First-principles data

At the LAK on r2SCAN geometries level, an O atom (bonded to 2 In, 1 Ga and 1 Zn; 3.96 Å from the defect) at an O vacancy (charge +2; the missing O was bonded to 2 In and 1 Ga; nearest metals Ga at 2.1 Å, In at 2.4 Å, In at 2.8 Å, Ga at 3.5 Å and In at 3.8 Å) in amorphous InGaZnO4 (cooled at 270 K/ps) (remark: such values missed their lab check; a learned potential made the glass; includes a lasting rearrangement of the glass) shows a quadrupole coupling C_Q of ¹⁷O of 0.96 MHz.